DFT results

According to r2SCAN+rVV10, the band of the bend of OH bonded to Si (mixed with the Si-O stretch of OH bonded to Si; motion of the slab's own bonds; the higher in wavenumber of 2 such; one mode per cell) at the reacting site before the step O-HfCl3* + Me2NNH2 → O-HfCl2(NHNMe2)* + HCl (earlier: HfCl4 binds at O-H and loses Cl as HCl) on hydroxylated α-cristobalite SiO₂(101) (single silanols, 4.9 OH/nm²) (lateral cell size 1.6 nm²) (remark: not checked against measurements) has an absolute IR intensity A per cell (E-field perpendicular to the surface) of 0.3 km/mol. According to GGA-PBEsol, the band of the rock of CH3 bonded to C (the 2nd highest in wavenumber of 4 such; 4 modes per cell) at the reacting site after the step N-H* + Mo(NtBu)2(NMe2)2 → N-Mo(NtBu)2(NMe2)* + HNMe2 on β-Si₃N₄(0001) covered with NH₂ (6.0 nm⁻²) and NH (6.0 nm⁻²) (lateral cell size 1.5 nm²) (remark: not checked against measurements; the product may have lower forms) has an absolute IR intensity A per cell (E-field perpendicular to the surface) of 0.4 km/mol.